When a (023)-oriented Zr3S surface in Cmcm is calculated with r2SCAN+rVV10, the specific surface energy is 1.85 J m-2.

We ran an optimally tuned hybrid (PBE-based) on Cu2TiSe3 in C2/m and found that its tuned fraction of short-range exact exchange is 26.5 % and its ⟨r²⟩ − ⟨r⟩² of the Wannier function used for tuning is 2.55 Å².

When a (001)-oriented Cu2HgSnTe4 surface in I-42m is calculated with RPBE (remark: relaxed again to a volume 9% larger than its try's), the RPBE adsorption energy of H is 1.13 eV.

We ran r2SCAN meta-GGA on CdSiN2 in Pna21 and found that its ΔHf is -0.73 eV per atom.